DFT results

r2SCAN+rVV10 predicts that the cesium calcium chloride Cs₃Ca₂Cl₇ (#139) has a shear modulus of 11 GPa and a Young's modulus of 28 GPa.
r2SCANh predicts that Be₇Cd₈SnSi₁₆As₃₂ (#82) has a theoretical band gap of 0.3 eV.